the Bethe-Salpeter equation for an X-ray absorption spectrum (on r2SCAN's bands) gives PF3 (R3m) a BSE-calculated cross-section σ at the first peak of the phosphorus K-edge NEXAFS spectrum of 1.29 Mb.